Calculated properties

Q: What does transition-state theory on rev-vdW-DF2//r²SCAN+rVV10 (no better than guessing on published processes) give for the initial uptake of (1,3-cyclohexadiene)(p-cymene)ruthenium with no inhibitor on Cu₂O(100) (native Cu oxide model, 5.6 bridging OH/nm²) vs. a-SiO₂ (4.1 OH/nm²) (under 10 Pa of precursor) (remark: this method missed its lab check on sticking probabilities; first steps on ideal surfaces, not a film's selectivity; one patch of a glass that a learned potential made; the limits are for a further step that takes 1 s or no time; the slab has a lower form; this approach missed its lab check on selectivity; uptake on SiO2 may be too low; uptake on oxidised Cu may be too low)?
A: The lower bound on log₁₀(r_Cu,ox/r_SiO₂) for oxidized Cu at 150 °C is -16.6, the lower bound on log₁₀(r_Cu,ox/r_SiO₂) for oxidized Cu at 250 °C is -16.0, the lower bound on log₁₀(r_Cu,ox/r_SiO₂) for oxidized Cu at 350 °C is -15.1, the upper limit of log10 of the uptake rate on oxidized Cu over that on SiO₂ at 150 °C is -1.9, the upper limit of log10 of the uptake rate on oxidized Cu over that on SiO₂ at 250 °C is 1.0 and the upper limit of log10 of the uptake rate on oxidized Cu over that on SiO₂ at 350 °C is 2.2.